1. Al2O3 on As-terminated In0.5Ga0.5As(001), mean line of the regular Al atoms inside the amorphous Al2O3 in a stack: PBEsol on HSE06 geometries (remark: one small model of the interface; the alloy is an ordered stand-in; the frozen core made Al's shifts 12% off in test molecules) 1σ site-to-site variation in initial-state ΔBE(Al 2p) 0.36 eV
2. Al₂O₃-covered, arsenic-terminated GaAs(001), mean line of the regular Al atoms inside the amorphous Al2O3 in a stack: PBEsol on HSE06 geometries (remark: one small model of the interface; the frozen core made Al's shifts 12% off in test molecules) 1σ site-to-site variation in initial-state ΔBE(Al 2p) 0.40 eV
3. Al₂O₃/GaN(0001) stack, mean line of the regular Al atoms inside the amorphous Al2O3 in a stack: PBEsol on HSE06 geometries (remark: one small model of the interface; the glass has partly ordered; the frozen core made Al's shifts 12% off in test molecules) 1σ site-to-site variation in initial-state ΔBE(Al 2p) 0.35 eV